First-principles data

Compound & Symmetry & System & Functional & Remark & Substitution energy [eV] \\
\hline
Nb₆FeSn & #200 & cobalt replacing iron (Co_Fe), 1/4 substitution & DFT (r2SCAN) & doubtful & -1.9 \\